DFT results

Crystal	System	Theory	Remark	Result
threefold-coordinated Si atom with one dangling bond and three Si neighbours, near the interface between HfSiO₄ and Si(001)	0.6 Å into the Si from interface 1, the upper (001) face of Si against HfSiO4, total charge 0, reaction: Si-H + H′2 → Si-H′ + HH′	RPBE + transition-state theory with a kT/h prefactor	one path at one site in one model; the same calculation in HSE06 missed its lab check	log10 of the zero-point-corrected forward rate per second (at 125 °C) -6.2; log10 of the zero-point-corrected forward rate per second (at 400 °C) 1.8; log10 of the zero-point-corrected reverse rate per second (at 125 °C) -6.2; log10 of the zero-point-corrected reverse rate per second (at 400 °C) 1.8
regular Si-O bond near the interface of HfO₂ on Si(001)	0.4 Å into the Si from interface 1, the upper (001) face of Si against HfO2, total charge 0, reaction: among the atoms of Si-O + HF, a step that breaks Si-O, Hf-O, O-Hf, O-H, Hf-F, Hf-O, O-Hf, Hf-O and Hf-F and forms Si-F, O-H, O-Hf, O-Hf, Hf-O, Hf-O and O-Hf	r²SCAN+rVV10 + transition-state theory with a kT/h prefactor	one path at one site in one model; a more direct path may be much lower; may include a change elsewhere in the stack; not checked against measurements	log10 of the zero-point-corrected forward rate per second (at 125 °C) -18.4; log10 of the zero-point-corrected forward rate per second (at 400 °C) -5.4; log10 of the zero-point-corrected reverse rate per second (at 125 °C) 10.4; log10 of the zero-point-corrected reverse rate per second (at 400 °C) 11.7
an O vacancy near the interface of SiO2 on relaxed Si0.25Ge0.75(001)	0.1 Å into the Si0.25Ge0.75 from interface 1, total charge 0, reaction: Si-Si + H2 → Si-H + H-Si	r²SCAN + transition-state theory with a kT/h prefactor	one path at one site in one model; may include a change elsewhere in the stack; the reactants have a lower arrangement; not checked against measurements	log10 of the zero-point-corrected forward rate per second (at 125 °C) -14.7; log10 of the zero-point-corrected forward rate per second (at 400 °C) -3.2
an N dangling bond (backed by two Si and one Ga) near the interface of Si3N4 on the polar faces of Al0.25Ga0.75N	1.4 Å into the amorphous Si3N4 from interface 1, the metal face, (0001), of Al0.25Ga0.75N against Si3N4, total charge 0, reaction: N-H → bare N + H on a nearby anion	r²SCAN + transition-state theory with a kT/h prefactor	one path at one site in one model; a route with other bond changes is lower; not checked against measurements	log10 of the zero-point-corrected forward rate per second (at 125 °C) -1.3; log10 of the zero-point-corrected forward rate per second (at 400 °C) 4.7; log10 of the zero-point-corrected reverse rate per second (at 125 °C) 10.9; log10 of the zero-point-corrected reverse rate per second (at 400 °C) 12.0
threefold-coordinated Ge atom with one dangling bond and three Ge neighbours, near the interface between GeO₂ and Ge(001)	1.5 Å into the Ge from interface 2, total charge 0, reaction: Ge-H + HF → Ge-F + H2	HSE06 + transition-state theory with a kT/h prefactor	one path at one site in one model; the reactants have a lower arrangement; not checked against measurements	log10 of the zero-point-corrected forward rate per second (at 125 °C) -8.3; log10 of the zero-point-corrected forward rate per second (at 400 °C) 0.6
regular Si-N bond near the interface of Si₄O₅N₂ on Si(001)	0.9 Å into the Si from interface 1, total charge 0, reaction: Si-N + H2O → Si-OH + H-N	HSE06 + transition-state theory with a kT/h prefactor	one path at one site in one model; the bonds that change differ from those named; not checked against measurements	log10 of the zero-point-corrected forward rate per second (at 125 °C) -35.8; log10 of the zero-point-corrected forward rate per second (at 400 °C) -15.6; log10 of the zero-point-corrected reverse rate per second (at 125 °C) -16.9; log10 of the zero-point-corrected reverse rate per second (at 400 °C) -4.5
regular C–O bond in the interfacial region of SiO₂ on 4H-SiC(11̄00)	0.4 Å into the amorphous SiO2 from interface 1, total charge 0, reaction: C-O + HF → C-F + H-O	r²SCAN + transition-state theory with a kT/h prefactor	one path at one site in one model; may include a change elsewhere in the stack; not checked against measurements	log10 of the zero-point-corrected forward rate per second (at 125 °C) -10.6; log10 of the zero-point-corrected forward rate per second (at 400 °C) -0.8; log10 of the zero-point-corrected reverse rate per second (at 125 °C) 3.7; log10 of the zero-point-corrected reverse rate per second (at 400 °C) 7.7
O vacancy in the near-interface region of SiO₂ on strained Si₀.₅Ge₀.₅(001) (matched to Si)	2.0 Å into the amorphous SiO2 from interface 1, total charge 0, reaction: Si-Si + HF → Si-F + H-Si	r²SCAN+rVV10 + transition-state theory with a kT/h prefactor	one path at one site in one model; an end point may not be fully relaxed; more than one step, with one saddle converged; not checked against measurements	log10 of the zero-point-corrected forward rate per second (at 125 °C) 1.4; log10 of the zero-point-corrected forward rate per second (at 400 °C) 6.3
an O vacancy near the interface of Al2O3 on Ge(001)	6.0 Å into the amorphous Al2O3 from interface 1, the upper (001) face of Ge against Al2O3, total charge +1, reaction: H in the O vacancy → the vacancy + H on a nearby anion	r²SCAN + transition-state theory with a kT/h prefactor	one path at one site in one model; a route with other bond changes is lower; not checked against measurements	log10 of the zero-point-corrected forward rate per second (at 125 °C) -24.9; log10 of the zero-point-corrected forward rate per second (at 400 °C) -9.2; log10 of the zero-point-corrected reverse rate per second (at 125 °C) 4.2; log10 of the zero-point-corrected reverse rate per second (at 400 °C) 8.0
regular Si–O bond near the interface between amorphous SiO₂ and amorphous Al₂O₃ on top of it	0.4 Å into the amorphous Al2O3 from interface 1, total charge 0, reaction: among the atoms of Si-O + a free H atom, a step that breaks Al-O, Al-O and Al-O and forms Al-O and O-H	HISS + transition-state theory with a kT/h prefactor	one path at one site in one model; a more direct path may be much lower; not checked against measurements	log10 of the zero-point-corrected forward rate per second (at 125 °C) -13.3; log10 of the zero-point-corrected forward rate per second (at 400 °C) -2.4; log10 of the zero-point-corrected reverse rate per second (at 125 °C) 3.8; log10 of the zero-point-corrected reverse rate per second (at 400 °C) 7.7
a regular Si-O bond near the interface of SiO2 on the polar faces of GaN	1.3 Å into the amorphous SiO2 from interface 1, the Ga face, (0001), of GaN against SiO2, total charge 0, reaction: among the atoms of Si-O + HCl, a step that breaks O-H and forms O-H	RPBE + transition-state theory with a kT/h prefactor	one path at one site in one model; a more direct path may be much lower; not checked against measurements	log10 of the zero-point-corrected forward rate per second (at 125 °C) 0.9; log10 of the zero-point-corrected forward rate per second (at 400 °C) 6.0; log10 of the zero-point-corrected reverse rate per second (at 125 °C) -1.4; log10 of the zero-point-corrected reverse rate per second (at 400 °C) 4.7
model 3 of the (Si2O)≡Si• dangling bond near the Si(001)/SiO₂ interface	0.7 Å into the Si from interface 2, total charge -1, reaction: Si-H → H in one of that atom's back bonds	HSE06 + transition-state theory with a kT/h prefactor	one path at one site in one model; a carrier stays in the bands, so the reacting atoms have another charge; this method missed its lab check	log10 of the zero-point-corrected forward rate per second (at 125 °C) -11.3; log10 of the zero-point-corrected forward rate per second (at 400 °C) -1.2
regular La–O bond near the interface between amorphous HfO₂ and amorphous La₂O₃ on top of it	0.9 Å into the amorphous HfO2 from interface 1, total charge 0, reaction: La-O + H2 → La-H + H-O	r²SCAN + transition-state theory with a kT/h prefactor	one path at one site in one model; the H2 is bound to the site; not checked against measurements	log10 of the zero-point-corrected forward rate per second (at 125 °C) 7.5; log10 of the zero-point-corrected forward rate per second (at 400 °C) 9.9; log10 of the zero-point-corrected reverse rate per second (at 125 °C) 10.2; log10 of the zero-point-corrected reverse rate per second (at 400 °C) 11.5
a Ga dangling bond (backed by three As) near the interface of Al2O3 on In0.5Ga0.5As(110)	1.2 Å into the In0.5Ga0.5As from interface 1, the upper (110) face of In0.5Ga0.5As against Al2O3, total charge -1, reaction: Ga-H + H in a bond of the channel → bare Ga + H2	r²SCAN + transition-state theory with a kT/h prefactor	one path at one site in one model; the bonds that change differ from those named; not checked against measurements	log10 of the zero-point-corrected forward rate per second (at 125 °C) 3.4; log10 of the zero-point-corrected forward rate per second (at 400 °C) 7.5; log10 of the zero-point-corrected reverse rate per second (at 125 °C) 3.1; log10 of the zero-point-corrected reverse rate per second (at 400 °C) 7.3
vacant O site near the boundary between non-crystalline HfO₂ and non-crystalline In₃GaZn₂O₈	2.0 Å into the amorphous In3GaZn2O8 from interface 2, total charge 0, reaction: the O vacancy + H2 → 2 H on its cations	HSE06 + transition-state theory with a kT/h prefactor	one path at one site in one model; only one step of a longer route, starting from an intermediate; not checked against measurements	log10 of the zero-point-corrected forward rate per second (at 125 °C) 6.5; log10 of the zero-point-corrected forward rate per second (at 400 °C) 9.4; log10 of the zero-point-corrected reverse rate per second (at 125 °C) 3.7; log10 of the zero-point-corrected reverse rate per second (at 400 °C) 7.7
a regular Si-O bond near the interface of monoclinic HfO2(001) on amorphous SiO2	0.6 Å into the amorphous SiO2 from interface 1, total charge 0, reaction: Si-O + NH3 → Si-NH2 + H-O	r²SCAN + transition-state theory with a kT/h prefactor	one path at one site in one model; the bonds that change differ from those named; more than one step, with one saddle converged; not checked against measurements	log10 of the zero-point-corrected forward rate per second (at 125 °C) -6.0; log10 of the zero-point-corrected forward rate per second (at 400 °C) 1.9; log10 of the zero-point-corrected reverse rate per second (at 125 °C) -2.3; log10 of the zero-point-corrected reverse rate per second (at 400 °C) 4.1